Simulation summary

formula & symmetry & method & result \\
\hline
VRh4Ga3 & P4/mmm & r2SCAN & density of states at the Fermi energy 0.35 per eV per atom \\
GeBr2 (germanium dibromide) & P21/c & HSE06 & calculated Eg (direct) 3.52 eV; calculated band gap with SOC 3.44 eV \\